Relaxed structures from a DFT study of these cases:
- tetrakis(dimethylamido)hafnium adsorbed on a full inhibitor layer of 1-hexyne (bound by BuCCH + OH* → C6H9* + H2O; 5.0 per nm²) on amorphous HfO2 with 6.7 OH per nm²
- the reaction Hf(NMe2)4 → HfC8H24N4(H)* (in which the surface's O-H bond parts, with what it took from the surface in brackets; Hf(NMe2)4 = tetrakis(dimethylamido)hafnium) at a full inhibitor layer of 1-hexyne (bound by BuCCH + OH* → C6H9* + H2O; 5.0 per nm²) on amorphous HfO2 with 6.7 OH per nm²
- the reaction O-H* + Hf(NMe2)4 → O-Hf(NMe2)3* + HNMe2 (Hf(NMe2)4 = tetrakis(dimethylamido)hafnium) at a full inhibitor layer of 1-hexyne (bound by BuCCH + OH* → C6H9* + H2O; 5.0 per nm²) on amorphous HfO2 with 6.7 OH per nm²
- tetrakis(dimethylamido)hafnium adsorbed on a full inhibitor layer of 1-hexyne (bound by BuCCH + OH* → C6H9* + H2O; 5.0 per nm²), less one molecule per cell, on amorphous HfO2 with 6.7 OH per nm²
- the reaction Hf(NMe2)4 → HfC8H24N4(H)* (in which the surface's O-H bond parts, with what it took from the surface in brackets; Hf(NMe2)4 = tetrakis(dimethylamido)hafnium) at a full inhibitor layer of 1-hexyne (bound by BuCCH + OH* → C6H9* + H2O; 5.0 per nm²), less one molecule per cell, on amorphous HfO2 with 6.7 OH per nm²
- the reaction O-H* + Hf(NMe2)4 → O-Hf(NMe2)3* + HNMe2 (Hf(NMe2)4 = tetrakis(dimethylamido)hafnium) at a full inhibitor layer of 1-hexyne (bound by BuCCH + OH* → C6H9* + H2O; 5.0 per nm²), less one molecule per cell, on amorphous HfO2 with 6.7 OH per nm²

They can include metastable forms and reference structures, such as a clean host or a free molecule. Learned potentials proposed many of the starting structures, and made any amorphous part.

A slab (C38H78Hf29N4O58), relaxed in r2SCAN+rVV10 with the first 49 atoms held:
207
Lattice="11.0452 0 0 -0.3012 10.8186 0 0 0 35" pbc="T T F"
H 3.936 6.808 6
O 4.147 7.473 6.655
H 0.503 1.544 7.021
H 2.618 3.776 7.005
O 1.034 0.885 7.479
O 1.971 3.436 7.627
H 6.892 8.544 7.691
O 1.544 9.102 7.869
O 9.528 8.735 8.066
Hf 3.057 7.979 8.209
H 4.377 10.627 8.22
O 2.018 6.307 8.3
O 4.565 9.685 8.311
O 6.901 8.257 8.61
Hf -0.088 9.996 8.559
O 10.165 4.413 8.75
Hf 2.333 1.742 8.914
O 4.261 1.958 8.916
Hf 1.026 4.792 8.981
H 6.879 6.044 8.958
O 9.872 0.572 9.287
O 6.962 5.309 9.578
O 7.571 2.533 9.751
Hf 8.725 8.243 9.782
O 1.72 0.124 9.932
Hf 5.617 9.168 10.042
O 1.548 3.061 10.13
Hf 8.717 4.309 10.109
O 3.958 7.954 10.117
Hf 5.618 2.347 10.356
O 9.403 6.454 10.389
O 10.53 9.066 10.431
O 5.564 0.263 10.567
Hf 8.797 1.012 10.78
O 7.66 9.826 10.836
O 0.983 5.385 10.872
O 5.046 4.194 10.951
O 6.887 7.56 10.973
O 9.74 2.813 11.216
Hf 6.206 5.764 11.69
O 1.466 8.172 11.661
Hf 0.733 10.249 11.7
Hf -0.152 6.857 11.828
Hf 0.517 3.438 11.92
O 7.726 4.499 11.956
O 4.279 2.079 12.061
O 6.846 1.814 12.203
Hf 3.387 7.977 12.179
O 5.192 9.052 12.168
O 9.958 0.184 12.269
O 0.996 1.494 12.344
O 4.183 6.122 12.361
O 2.794 10.187 12.545
Hf 5.146 0.294 12.642
O 10.283 5.034 12.59
Hf 7.382 8.707 12.737
Hf 4.051 3.945 12.817
O 9.4 8.104 12.778
O 2.084 4.034 13.166
O 6.752 6.896 13.464
O 6.69 10.469 13.483
Hf 7.47 3.157 13.591
O 5.798 4.326 13.637
O 0.435 9.912 13.723
O 0.377 6.876 13.905
Hf 10.787 1.076 13.992
O -0.036 3.159 14.214
O 2.983 8.1 14.239
O 8.859 1.765 14.295
O 4.444 0.066 14.561
Hf 10.236 5.154 14.572
Hf 10.141 8.613 14.739
O 8.281 4.715 14.826
O 7.933 8.772 14.831
Hf 2.231 10.083 14.765
O 3.865 2.778 14.852
O 6.51 1.892 14.996
H 5.715 4.971 15.043
Hf 7.9 0.155 15.138
O 1.582 1.222 15.052
Hf 1.899 3.36 15.122
O 3.208 5.21 15.285
Hf 7.46 6.687 15.348
Hf 1.89 6.832 15.389
O 9.618 10.539 15.394
O 9.477 6.842 15.597
O 0.76 5.052 15.794
O 5.831 5.474 15.921
O 0.934 8.617 15.852
Hf 4.87 1.458 15.963
O 6.547 0.048 16.699
C 3.005 10.581 16.948
Hf 4.185 5.019 17.074
H 6.126 9.989 17.105
H 0.499 1.034 17.204
O 2.942 6.765 17.211
C 6.925 7.707 17.268
C 2.521 3.467 17.494
C 5.38 3.016 17.608
H 8.677 4.085 17.643
H 10.562 2.424 17.665
C 1.58 2.708 17.727
H -0.137 9.86 17.815
C 0.424 1.855 17.926
H 0.022 5.388 17.97
H 2.942 7.307 18.004
C 3.353 10.481 18.123
H 7.846 5.481 18.315
H 9.952 6.697 18.343
C 6.256 3.287 18.426
C 6.922 8.156 18.407
H 9.481 9.075 18.474
C 8.363 4.554 18.584
H 9.326 0.632 18.736
C 10.325 9.721 18.728
C 10.51 5.864 18.779
C 4.546 5.718 19.188
C 10.169 0.233 19.318
C 0.251 1.266 19.331
C 7.357 3.633 19.291
H -0.082 9.184 19.437
H 5.998 0.286 19.46
C 9.567 4.875 19.453
H 0.192 6.277 19.482
C 3.709 10.264 19.517
H 1.186 0.781 19.625
H 7.847 2.705 19.618
H 4.042 9.222 19.626
H 10.098 3.948 19.695
C 6.982 8.577 19.792
H 4.765 1.423 19.931
H 7.27 9.634 19.859
C 5.09 0.389 20.063
H 0.066 2.062 20.058
H 1.232 4.235 20.08
H 8.929 7.707 20.115
H 2.805 10.359 20.132
H 6.97 4.123 20.194
H 5.985 8.488 20.237
H 9.792 0.086 20.336
H 2.773 2.284 20.444
H 9.218 5.273 20.412
C 4.678 5.954 20.385
H 7.593 6.709 20.648
C 7.961 7.74 20.619
C 1.394 4.521 21.127
H 2.199 5.269 21.11
C 2.926 2.704 21.449
H 3.791 3.379 21.38
C 5.394 0.12 21.531
H 7.393 0.956 21.548
H 0.484 4.99 21.507
H 5.43 9.906 21.66
C 4.869 6.171 21.812
H -0.144 9.936 21.839
H 1.406 10.783 21.762
N 1.743 3.38 21.939
H 3.991 8.149 21.86
H 6.135 2.107 22.005
H 5.913 6.455 21.998
C 8.145 8.282 22.028
H 8.494 9.32 21.967
H 4.471 0.203 22.115
C 6.449 1.062 22.091
H 3.206 1.881 22.121
H 4.729 5.221 22.347
H 9.445 2.551 22.391
H 2.919 6.882 22.423
H 10.112 7.435 22.357
C 0.673 10.354 22.449
C 3.958 7.229 22.453
H 7.177 8.323 22.542
H 8.694 4.098 22.792
C 9.128 7.449 22.836
H 8.786 6.413 22.912
H 1.152 9.507 22.963
H 6.65 0.857 23.145
C 9.139 3.191 23.23
N 0.506 0.535 23.378
Hf 0.939 2.528 23.581
H 8.34 2.66 23.772
H 9.257 7.834 23.849
H 9.402 10.401 23.815
C 4.366 7.525 23.891
H 5.39 7.917 23.9
H 3.399 9.462 24.049
N 10.269 3.495 24.087
H 3.221 4.449 24.212
C 10.294 10.803 24.319
H 4.398 6.587 24.457
H 2.416 8.116 24.628
C 3.435 8.51 24.584
H 9.443 5.252 24.926
H 10.729 9.984 24.914
H 10.249 0.755 25.018
N 2.287 2.791 25.087
H 4.33 3.359 25.068
C 3.321 3.803 25.088
C 9.887 4.294 25.229
H 3.758 8.713 25.606
H 9.142 3.778 25.855
H 10.758 4.508 25.85
H 3.266 4.439 25.985
H 1.633 1.13 26.198
C 2.395 1.913 26.232
H 3.377 1.416 26.272
H 2.269 2.46 27.179

A slab (C38H78Hf29N4O58), relaxed in r2SCAN+rVV10 with the first 49 atoms held:
207
Lattice="11.0452 0 0 -0.3012 10.8186 0 0 0 35" pbc="T T F"
H 3.936 6.808 6
O 4.147 7.473 6.655
H 0.503 1.544 7.021
H 2.618 3.776 7.005
O 1.034 0.885 7.479
O 1.971 3.436 7.627
H 6.892 8.544 7.691
O 1.544 9.102 7.87
O 9.528 8.735 8.066
Hf 3.057 7.979 8.209
H 4.377 10.627 8.22
O 2.018 6.307 8.3
O 4.565 9.685 8.311
O 6.901 8.257 8.61
Hf -0.088 9.996 8.559
O 10.165 4.413 8.75
Hf 2.333 1.742 8.914
O 4.261 1.958 8.916
Hf 1.026 4.792 8.981
H 6.879 6.044 8.958
O 9.872 0.572 9.287
O 6.962 5.309 9.578
O 7.571 2.533 9.751
Hf 8.725 8.243 9.782
O 1.72 0.124 9.932
Hf 5.617 9.168 10.042
O 1.548 3.061 10.13
Hf 8.717 4.309 10.109
O 3.958 7.954 10.117
Hf 5.618 2.347 10.356
O 9.403 6.454 10.389
O 10.53 9.066 10.431
O 5.564 0.263 10.567
Hf 8.797 1.012 10.78
O 7.66 9.826 10.836
O 0.983 5.385 10.872
O 5.046 4.194 10.951
O 6.887 7.56 10.973
O 9.74 2.813 11.216
Hf 6.206 5.764 11.69
O 1.466 8.172 11.661
Hf 0.733 10.249 11.7
Hf -0.152 6.857 11.828
Hf 0.517 3.438 11.92
O 7.726 4.499 11.956
O 4.279 2.079 12.061
O 6.846 1.814 12.203
Hf 3.387 7.977 12.179
O 5.192 9.052 12.168
O 9.958 0.186 12.269
O 0.995 1.496 12.341
O 4.183 6.121 12.358
O 2.794 10.184 12.543
Hf 5.155 0.297 12.642
O 10.284 5.034 12.592
Hf 7.383 8.703 12.739
Hf 4.051 3.943 12.815
O 9.399 8.104 12.781
O 2.083 4.037 13.165
O 6.755 6.893 13.464
O 6.698 10.469 13.481
Hf 7.471 3.159 13.593
O 5.797 4.327 13.633
O 0.434 9.91 13.721
O 0.376 6.875 13.908
Hf 10.788 1.075 13.991
O -0.035 3.16 14.215
O 2.979 8.095 14.24
O 8.86 1.769 14.303
O 4.445 0.076 14.552
Hf 10.234 5.156 14.577
Hf 10.14 8.614 14.743
O 3.866 2.785 14.849
O 8.279 4.718 14.829
O 7.926 8.769 14.839
Hf 2.239 10.082 14.751
O 1.594 1.222 15.034
O 6.503 1.891 14.983
H 5.709 4.98 15.024
Hf 7.894 0.158 15.139
Hf 1.898 3.366 15.119
O 3.194 5.202 15.294
Hf 7.457 6.691 15.354
Hf 1.884 6.833 15.398
O 9.614 10.538 15.389
O 9.475 6.846 15.606
O 0.751 5.053 15.811
O 5.821 5.485 15.903
O 0.927 8.616 15.856
Hf 4.866 1.465 15.962
O 6.518 0.049 16.684
C 2.983 10.588 16.932
H 10.675 2.244 17.128
Hf 4.192 5.016 17.071
H 6.087 9.986 17.079
H 0.717 0.873 17.25
O 2.975 6.781 17.201
C 6.877 7.71 17.271
C 2.544 3.443 17.505
C 5.46 3.032 17.584
C 0.432 1.805 17.745
C 1.588 2.684 17.68
H 10.734 9.865 17.833
H 8.941 4.013 17.862
H 3 7.343 17.979
H 7.951 5.444 18.146
H 9.088 0.735 18.223
H 0.058 5.422 18.212
C 3.088 10.594 18.156
H 10.029 6.813 18.345
C 6.722 8.282 18.343
C 6.323 3.341 18.404
H 9.246 9.16 18.443
C 8.447 4.603 18.644
C 10.05 9.858 18.684
C 10.514 6.016 18.917
C 9.803 0.428 19
C 10.889 1.495 19.124
C 4.522 5.669 19.198
C 7.366 3.745 19.32
H 10.599 9.456 19.543
H 10.49 2.407 19.575
C 9.472 5.157 19.624
H 0.165 6.478 19.621
H 6.972 9.95 19.587
C 3.158 10.61 19.605
H 5.389 0.735 19.747
C 6.648 8.903 19.654
H 0.637 1.138 19.787
H 4.051 1.858 19.757
H 7.813 2.847 19.77
H 9.229 0.391 19.933
H 5.608 8.918 20.003
H 3.497 9.629 19.967
H 2.148 10.751 20.009
C 4.38 0.89 20.145
H 1.196 4.095 20.134
H 6.9 4.313 20.136
H 9.958 4.336 20.169
H 8.509 8.002 20.249
H 8.946 5.748 20.383
C 4.635 5.827 20.41
C 7.516 8.161 20.679
H 7.083 7.167 20.833
H 1.939 2.659 20.855
H 2.751 4.229 20.934
C 1.776 3.729 20.991
C 4.411 0.916 21.664
H 0.307 10.483 21.687
H 5.179 2.936 21.79
H 0.206 5.841 21.779
H 8.159 9.852 21.837
H 6.422 1.689 21.875
C 4.793 5.91 21.854
H 10.344 0.814 22.013
H 3.407 1.139 22.043
H 4.947 8.056 22.002
C 7.657 8.892 22.006
H 4.369 10.738 22.043
H 5.837 5.683 22.119
C 5.404 1.943 22.188
N 1.103 3.968 22.248
H 4.197 5.114 22.324
H 3.342 7.439 22.325
H 6.669 9.136 22.413
C 0.021 0.14 22.49
C 0.876 5.376 22.517
H 1.817 5.947 22.522
C 4.406 7.246 22.497
H 7.811 3.555 22.619
H 9.448 7.849 22.648
H 9.115 4.741 22.774
C 8.441 8.067 23.018
H 10.196 10.162 22.991
H 7.949 7.108 23.201
H 5.395 2.003 23.279
C 8.539 3.991 23.322
N 0.864 0.861 23.421
H 2.129 10.268 23.374
H 0.414 5.515 23.507
Hf 0.398 2.815 23.745
N 9.412 2.987 23.886
H 7.954 1.446 23.962
C 4.713 7.246 23.989
H 8.539 8.58 23.977
H 7.959 4.514 24.102
H 5.786 7.072 24.129
C 1.483 10.795 24.093
H 4.778 9.403 24.234
H 3.053 4.032 24.502
H 4.205 6.394 24.456
C 8.679 1.967 24.607
H 3.223 8.677 24.638
C 4.303 8.53 24.693
H 0.955 10.021 24.676
H 2.428 0.535 24.776
H 9.362 1.208 25.008
H 8.117 2.387 25.457
N 1.315 3.375 25.477
C 2.631 3.975 25.511
H 4.584 8.515 25.748
H 2.608 4.996 25.926
H 3.328 3.39 26.132
H 10.762 2.873 26.742
C 0.72 3.306 26.793
H 0.627 4.303 27.254
H 1.32 2.686 27.478

A slab (C30H54Hf28O58), relaxed in r2SCAN+rVV10 with the first 49 atoms held:
170
Lattice="11.0452 0 0 -0.3012 10.8186 0 0 0 32.5" pbc="T T F"
H 3.936 6.808 6
O 4.147 7.473 6.655
H 0.503 1.544 7.021
H 2.618 3.776 7.005
O 1.034 0.885 7.479
O 1.971 3.436 7.627
H 6.892 8.544 7.691
O 1.544 9.102 7.869
O 9.528 8.735 8.066
Hf 3.057 7.979 8.209
H 4.377 10.627 8.22
O 2.018 6.307 8.3
O 4.565 9.685 8.312
O 6.901 8.257 8.61
Hf -0.088 9.996 8.559
O 10.165 4.413 8.75
Hf 2.333 1.742 8.914
O 4.261 1.958 8.916
Hf 1.026 4.792 8.981
H 6.879 6.044 8.958
O 9.872 0.572 9.287
O 6.962 5.309 9.578
O 7.571 2.533 9.751
Hf 8.725 8.243 9.782
O 1.72 0.124 9.932
Hf 5.617 9.168 10.042
O 1.548 3.061 10.13
Hf 8.717 4.309 10.109
O 3.958 7.954 10.117
Hf 5.618 2.347 10.356
O 9.403 6.454 10.389
O 10.53 9.066 10.431
O 5.564 0.263 10.567
Hf 8.797 1.012 10.78
O 7.66 9.826 10.836
O 0.983 5.385 10.872
O 5.046 4.194 10.951
O 6.887 7.56 10.973
O 9.74 2.813 11.216
Hf 6.206 5.764 11.69
O 1.466 8.172 11.661
Hf 0.733 10.249 11.7
Hf -0.152 6.857 11.828
Hf 0.517 3.438 11.92
O 7.726 4.499 11.956
O 4.279 2.079 12.061
O 6.846 1.814 12.203
Hf 3.387 7.977 12.179
O 5.192 9.052 12.168
O 9.955 0.185 12.271
O 0.994 1.493 12.346
O 4.182 6.123 12.36
O 2.793 10.186 12.545
Hf 5.153 0.297 12.643
O 10.284 5.034 12.593
Hf 7.384 8.704 12.737
Hf 4.049 3.944 12.818
O 9.403 8.103 12.783
O 2.081 4.03 13.163
O 6.761 6.895 13.464
O 6.694 10.466 13.482
Hf 7.471 3.16 13.591
O 5.799 4.332 13.632
O 0.433 9.912 13.723
O 0.381 6.871 13.907
Hf 10.786 1.075 13.995
O -0.037 3.159 14.218
O 2.982 8.099 14.239
O 8.857 1.768 14.303
O 4.445 0.068 14.558
Hf 10.239 5.154 14.578
Hf 10.145 8.615 14.744
O 3.866 2.779 14.834
O 8.282 4.722 14.828
O 7.932 8.771 14.836
Hf 2.234 10.08 14.755
O 6.499 1.884 14.978
H 5.715 5.011 15.005
Hf 7.895 0.156 15.139
O 1.58 1.222 15.054
Hf 1.896 3.358 15.121
O 3.199 5.204 15.265
Hf 7.472 6.701 15.354
Hf 1.89 6.83 15.388
O 9.615 10.539 15.399
O 9.489 6.845 15.608
O 0.759 5.046 15.812
O 5.822 5.516 15.887
O 0.934 8.616 15.853
Hf 4.864 1.466 15.958
O 6.542 0.057 16.702
C 2.999 10.566 16.93
Hf 4.2 5.011 17.041
H 6.122 10.003 17.118
O 2.973 6.771 17.19
H 0.673 0.874 17.32
C 6.956 7.701 17.302
C 5.477 3.057 17.547
C 2.575 3.416 17.472
H 10.666 2.229 17.714
C 1.666 2.631 17.741
H 8.885 4.077 17.716
C 0.56 1.728 17.997
H 2.979 7.298 17.992
H -0.07 9.724 17.99
H 0.176 5.238 18.138
C 3.306 10.489 18.116
H 8.097 5.522 18.339
C 6.357 3.356 18.35
C 6.907 8.166 18.434
C 8.528 4.559 18.634
H 10.344 6.651 18.715
H 9.652 8.962 18.856
H 9.493 0.527 19.013
C 10.763 5.688 19.021
C 10.506 9.632 18.972
C 4.478 5.64 19.178
C 7.424 3.695 19.262
C 0.435 1.226 19.44
C 10.384 0.164 19.542
H 5.793 0.614 19.504
C 3.632 10.345 19.523
H 7.855 2.757 19.638
C 9.683 4.786 19.6
H 0.187 9.143 19.63
H 0.516 5.873 19.745
H 4.101 9.365 19.678
H 1.394 0.807 19.755
H 4.393 1.609 19.829
C 6.893 8.589 19.822
H 10.117 3.816 19.874
H 7.295 9.607 19.923
C 4.846 0.638 20.054
H 0.226 2.069 20.103
H 6.993 4.21 20.13
H 2.703 10.327 20.107
H 5.858 8.623 20.181
C 4.466 5.818 20.39
H 8.709 7.562 20.383
H 9.289 5.212 20.53
H 10.088 0.046 20.59
H 7.236 6.634 20.623
C 7.674 7.632 20.73
C 5.098 0.516 21.548
H 7.016 1.523 21.607
H 5.636 2.598 21.823
C 4.455 6.004 21.832
H 4.298 8.153 21.835
H 5.224 10.351 21.774
H 2.754 7.33 21.923
H 4.139 0.561 22.078
C 6.027 1.606 22.065
H 5.484 5.986 22.217
C 7.645 8.065 22.189
H 3.946 5.154 22.303
C 3.784 7.303 22.295
H 8.098 9.059 22.282
H 6.604 8.174 22.515
H 9.417 6.982 22.807
H 7.918 6.085 23.029
H 6.157 1.545 23.147
C 8.368 7.08 23.096
C 3.801 7.452 23.809
H 2.205 8.917 23.911
H 3.822 9.616 23.896
H 8.333 7.39 24.142
H 4.833 7.351 24.168
H 3.242 6.625 24.26
C 3.227 8.783 24.275
H 3.205 8.854 25.363

A slab (C30H54Hf28O58), relaxed in r2SCAN+rVV10 with the first 49 atoms held:
170
Lattice="11.0452 0 0 -0.3012 10.8186 0 0 0 32.5" pbc="T T F"
H 3.936 6.808 6
O 4.147 7.473 6.655
H 0.503 1.544 7.021
H 2.618 3.776 7.005
O 1.034 0.885 7.479
O 1.971 3.436 7.627
H 6.892 8.544 7.691
O 1.544 9.102 7.869
O 9.528 8.735 8.066
Hf 3.057 7.979 8.209
H 4.377 10.627 8.22
O 2.018 6.307 8.3
O 4.565 9.685 8.312
O 6.901 8.257 8.61
Hf -0.088 9.996 8.559
O 10.165 4.413 8.75
Hf 2.333 1.742 8.914
O 4.261 1.958 8.916
Hf 1.026 4.792 8.981
H 6.879 6.044 8.958
O 9.872 0.572 9.287
O 6.962 5.309 9.578
O 7.571 2.533 9.751
Hf 8.725 8.243 9.782
O 1.72 0.124 9.932
Hf 5.617 9.168 10.042
O 1.548 3.061 10.13
Hf 8.717 4.309 10.109
O 3.958 7.954 10.117
Hf 5.618 2.347 10.356
O 9.403 6.454 10.389
O 10.53 9.066 10.431
O 5.564 0.263 10.567
Hf 8.797 1.012 10.78
O 7.66 9.826 10.836
O 0.983 5.385 10.872
O 5.046 4.194 10.951
O 6.887 7.56 10.973
O 9.74 2.813 11.216
Hf 6.206 5.764 11.69
O 1.466 8.172 11.661
Hf 0.733 10.249 11.7
Hf -0.152 6.857 11.828
Hf 0.517 3.438 11.92
O 7.726 4.499 11.956
O 4.279 2.079 12.061
O 6.846 1.814 12.203
Hf 3.387 7.977 12.179
O 5.192 9.052 12.168
O 9.977 0.178 12.247
O 1.009 1.503 12.364
O 4.159 6.124 12.385
O 2.79 10.186 12.545
Hf 5.172 0.305 12.632
O 10.292 5.036 12.605
Hf 4.042 3.928 12.793
O 9.386 8.107 12.753
Hf 7.366 8.695 12.754
O 2.084 4.083 13.226
O 6.75 6.883 13.479
O 6.657 10.465 13.519
Hf 7.451 3.179 13.61
O 5.785 4.346 13.598
O 0.431 9.903 13.73
O 0.362 6.915 13.894
Hf 10.737 1.049 13.977
O -0.066 3.131 14.209
O 2.978 8.149 14.239
O 8.82 1.724 14.252
O 4.366 0.274 14.504
Hf 10.306 5.159 14.578
Hf 10.094 8.593 14.723
Hf 2.253 10.126 14.726
O 8.332 4.69 14.816
O 7.941 8.768 14.797
O 3.841 2.995 14.856
O 6.5 1.966 15.045
O 1.541 1.182 15.078
Hf 1.854 3.207 15.142
Hf 7.877 0.153 15.166
H 5.621 4.933 15.276
Hf 7.433 6.605 15.378
O 9.597 10.534 15.393
Hf 1.877 6.983 15.454
O 9.49 6.812 15.589
O 0.99 5.065 15.663
O 0.903 8.636 15.911
Hf 4.842 1.552 16.002
O 5.847 5.458 16.078
O 6.443 0.084 16.65
O 3.283 6.388 16.647
H 10.113 2.108 16.655
C 3.158 10.567 16.891
H 7.987 3.396 17.006
H 6.001 10.03 17.056
C 7.166 7.851 17.229
C 2.561 3.363 17.371
H 10.46 3.641 17.447
H 0.9 0.612 17.574
C 9.962 2.672 17.585
Hf 4.297 5.051 17.706
C 1.841 2.447 17.78
C 8.476 2.865 17.823
C 3.434 9.8 17.814
H 7.97 1.901 17.936
C 5.193 2.856 17.854
C 7.377 8.586 18.186
C 0.993 1.406 18.324
H 3.732 7.87 18.48
C 10.646 1.918 18.718
H 8.279 3.439 18.731
C 5.276 2.158 18.862
C 3.814 8.891 18.87
H 10.036 1.053 18.994
C 5.976 5.525 19.07
H 4.887 9.019 19.067
H 9.75 9.64 19.121
H 1.511 0.952 19.176
H 2.243 5.43 19.213
H 7.392 10.432 19.193
O 3.198 5.397 19.311
C 7.623 9.373 19.382
H 10.713 2.557 19.605
C 6.925 5.535 19.842
H 5.615 0.367 19.86
C 9.065 9.28 19.898
H 2.008 8.613 20.006
C 5.391 1.415 20.093
H 9.322 8.23 20.066
H 8.951 5.946 20.159
C 3.021 8.992 20.177
H 6.94 9.046 20.179
H 7.433 1.952 20.528
H 2.915 10.041 20.478
H 4.417 1.413 20.599
C 8.081 5.571 20.719
H 3.919 7.186 20.907
H 0.294 10.575 20.91
H 9.187 0.282 21.023
C 6.462 1.988 21.032
H 8.341 4.549 21.025
H 6.243 3.047 21.204
C 9.248 10.079 21.182
C 3.704 8.193 21.28
H 4.675 8.657 21.501
H 7.509 7.418 21.653
C 10.691 10.116 21.66
H 0.027 9.11 21.845
C 7.877 6.438 21.97
H 8.609 9.651 21.964
H 6.741 0.174 22.15
H 9.93 7.043 22.169
C 6.525 1.23 22.349
H 1.934 7.582 22.365
H 7.081 5.997 22.581
C 2.87 8.117 22.55
H -0.251 10.685 22.586
H 9.938 4.581 22.671
H 5.541 1.257 22.83
H 8.566 1.78 22.836
C 9.145 6.609 22.801
H 2.614 9.113 22.922
C 7.573 1.806 23.291
H 3.399 7.587 23.344
C 9.655 5.316 23.427
H 7.349 2.849 23.527
H 8.953 7.341 23.592
H 10.534 5.499 24.048
H 8.888 4.862 24.059
H 7.622 1.251 24.229
